{"compound": "CoNiSi2", "system": "thin film exposing the (110) face, ~9 Å thick ({110} of the parent tetragonal lattice), outermost Co replaced by Au", "method": "DFT-r2SCAN", "density of states within about 0.2 eV of the Fermi level [states/eV per atom]": 0.266}
{"compound": "ScHfCo2(110)", "space_group": "Fm-3m, No. 225", "system": "8.9 Å thick film", "method": "BLYP", "density of states within about 0.2 eV of the Fermi level [states/eV per atom]": 0.714, "spin polarisation near the Fermi level [%]": -3.28, "largest spin moment on one atom [μB]": 0.141}
{"compound": "Au2CuSn(110)", "space_group": "P4mm, No. 99", "system": "5.0 Å thick film", "method": "DFT-r2SCAN", "density of states within about 0.2 eV of the Fermi level [states/eV per atom]": 0.478}
{"compound": "NiAs-type PtSn(10-10)", "system": "10.7 Å thick film", "method": "WC", "density of states within about 0.2 eV of the Fermi level [states/eV per atom]": 0.428}